hexagonal ordered W0.5Mo0.5SSe [P-6m2], +2.4% biaxial strain in the (0001) plane by MACE-MPA-0+D3(BJ) (machine-learned potential) -> E(ε) − E(0) 18.14 meV per atom, mean in-plane stress σ∥ (positive = tensile) 5.941 GPa
monoclinic Fe2GeS2Se [Pc], -1.6% uniaxial strain along [001] by DFT-PBEsol -> E(ε) − E(0) 3.413 meV per atom, uniaxial stress (+ tensile, − compressive) -4.840 GPa
zinc telluride ZnTe, +1% biaxial strain in the (001) plane by DFT-PBE -> E(ε) − E(0) 1.104 meV per atom, mean in-plane stress σ∥ (positive = tensile) 0.592 GPa
tetragonal SrZrO3 [I4/mcm], -3% uniaxial strain along [110], other dimensions held by MACE-MPA-0 (machine-learned potential) -> E(ε) − E(0) 10.88 meV per atom, uniaxial stress (+ tensile, − compressive) -8.283 GPa
chalcopyrite CuGaSe2, +0.8% biaxial strain in the (001) plane by DFT-PBEsol -> E(ε) − E(0) 0.672 meV per atom, mean in-plane stress σ∥ (positive = tensile) 0.661 GPa
trigonal intermetallic Nb3W2Mo [P3m1], -0.8% uniaxial strain along [11-20] by PET-OMat-S (machine-learned potential) -> E(ε) − E(0) 0.502 meV per atom, uniaxial stress (+ tensile, − compressive) -1.193 GPa
4H-SiC [P63mc], +3.6% biaxial strain in the (0001) plane by GFN1-xTB (tight binding) -> E(ε) − E(0) 41.88 meV per atom, mean in-plane stress σ∥ (positive = tensile) 15.51 GPa
hexagonal cesium vanadium bromide CsVBr3 [P63/mmc], +3% biaxial strain in the (0001) plane by PET-OMat-S+D3(BJ) (machine-learned potential) -> E(ε) − E(0) 5.523 meV per atom, mean in-plane stress σ∥ (positive = tensile) 0.871 GPa
monoclinic ordered Ta0.5Nb0.5As0.5P0.5 [Cm], +2.4% uniaxial strain along [010] by SevenNet-l3i5 (machine-learned potential) -> E(ε) − E(0) 5.628 meV per atom, uniaxial stress (+ tensile, − compressive) 4.434 GPa
hexagonal sodium gold telluride NaAuTe [P63/mmc], -1% uniaxial strain along [0001] by vdW-DF -> E(ε) − E(0) 0.166 meV per atom, uniaxial stress (+ tensile, − compressive) -0.227 GPa
WSeTe [P63mc], -1.5% biaxial strain in the (0001) plane by PET-OMat-S+D3(BJ) (machine-learned potential) -> E(ε) − E(0) 6.025 meV per atom, mean in-plane stress σ∥ (positive = tensile) -2.960 GPa
trigonal hafnium zirconium titanium nitride HfZrTiN3 [P3m1], +1% biaxial strain in the (0001) plane, other dimensions held by PET-OMat-S (machine-learned potential) -> E(ε) − E(0) 3.789 meV per atom, mean in-plane stress σ∥ (positive = tensile) 5.322 GPa
tetragonal barium strontium iridium oxide BaSrIrO4 [I4mm], -1.5% uniaxial strain along [100] by MACE-MPA-0 (machine-learned potential) -> E(ε) − E(0) 1.358 meV per atom, uniaxial stress (+ tensile, − compressive) -1.981 GPa
Chevrel phase Mo6InS8, -1.5% biaxial strain in the (0001) plane by DFT (r2SCAN) -> E(ε) − E(0) 2.515 meV per atom, mean in-plane stress σ∥ (positive = tensile) -1.399 GPa
CoAsO3 [R3c], +3% biaxial strain in the (0001) plane, other dimensions held by MACE-MPA-0 (machine-learned potential) (remark: doubtful: it relaxed to a cell whose proportions differ from the given one's by over 8%) -> E(ε) − E(0) 14.59 meV per atom, mean in-plane stress σ∥ (positive = tensile) 5.510 GPa
monoclinic GeSi2 [C2/m], -1.5% biaxial strain in the (001) plane by GFN1-xTB (tight binding) -> E(ε) − E(0) 5.537 meV per atom, mean in-plane stress σ∥ (positive = tensile) -2.667 GPa
Zn2SiO4 [I-42d], -2% biaxial strain in the (001) plane by DFT-PBE -> E(ε) − E(0) 4.155 meV per atom, mean in-plane stress σ∥ (positive = tensile) -2.558 GPa
In2AlSb2As [P3m1], +1.2% biaxial strain in the (0001) plane by DFT (r2SCAN) -> E(ε) − E(0) 2.973 meV per atom, mean in-plane stress σ∥ (positive = tensile) 1.268 GPa
trigonal gallium aluminum nitride Ga5AlN6 [P3m1], -3.6% biaxial strain in the (10-10) plane, other dimensions held by SevenNet-0 (machine-learned potential) -> E(ε) − E(0) 42.57 meV per atom, mean in-plane stress σ∥ (positive = tensile) -17.65 GPa
cubic Ag2O [Pn-3m], +1.5% uniaxial strain along [110] by DFT-PBEsol -> E(ε) − E(0) -0.167 meV per atom, uniaxial stress (+ tensile, − compressive) -0.154 GPa
cubic intermetallic KBi2 [Fd-3m], +3.6% biaxial strain in the (001) plane by DFT (r2SCAN) (remark: doubtful: the k-mesh, or the interpolation on it, may be too coarse) -> E(ε) − E(0) 3.829 meV per atom, mean in-plane stress σ∥ (positive = tensile) 0.966 GPa
hexagonal sodium niobium sulfide NaNbS2 [P63/mmc], -1.5% biaxial strain in the (0001) plane by DFT-PBE -> E(ε) − E(0) 5.381 meV per atom, mean in-plane stress σ∥ (positive = tensile) -3.033 GPa
GeSe, freestanding sheet, +3% uniaxial strain along a shortest lattice vector by DFT (LDA) -> E(ε) − E(0) 4.907 meV per atom, 2D uniaxial stress σ (positive in tension) 1.361 N/m
Ge7Si [Cmm2], +2% biaxial strain in the (001) plane by DFT (r2SCAN) -> E(ε) − E(0) 9.324 meV per atom, mean in-plane stress σ∥ (positive = tensile) 3.370 GPa
Ni4Zn [R-3m], -2.4% uniaxial strain along [0001] by MACE-MPA-0 (machine-learned potential) -> E(ε) − E(0) 5.995 meV per atom, uniaxial stress (+ tensile, − compressive) -7.075 GPa
2H graphite (C), +1% biaxial strain in the (0001) plane, other dimensions held by r²SCAN+rVV10 -> E(ε) − E(0) 6.290 meV per atom, mean in-plane stress σ∥ (positive = tensile) 12.40 GPa
wurtzite GaAs [P63mc], +1.5% biaxial strain in the (0001) plane, other dimensions held by DFT-PBEsol -> E(ε) − E(0) 5.409 meV per atom, mean in-plane stress σ∥ (positive = tensile) 2.472 GPa
Cs3TiF7 [P4/mbm], +2.4% biaxial strain in the (001) plane by DFT-PBE -> E(ε) − E(0) 1.725 meV per atom, mean in-plane stress σ∥ (positive = tensile) 0.515 GPa
orthorhombic ordered Zn0.5Hg0.5S0.5Te0.5 [Pmm2], +1.5% shear strain between [100] and [001] by DFT (LDA) -> E(ε) − E(0) 0.529 meV per atom, shear stress τ 0.447 GPa
cubic ruthenium germanide RuGe [Pm-3m], +2.4% uniaxial strain along [001], other dimensions held by DFT-PBEsol (remark: doubtful) -> E(ε) − E(0) 9.764 meV per atom
tetragonal lanthanum iridium phosphide LaIrP [I41md], -0.75% biaxial strain in the (110) plane by PET-OMAD-S (machine-learned potential) -> E(ε) − E(0) 0.986 meV per atom, mean in-plane stress σ∥ (positive = tensile) -1.066 GPa
monoclinic ordered Na0.5Li0.5Sn2As2 [P2/m], -0.8% biaxial strain in the (001) plane by PET-OMAD-S (machine-learned potential) -> E(ε) − E(0) 0.967 meV per atom, mean in-plane stress σ∥ (positive = tensile) -0.841 GPa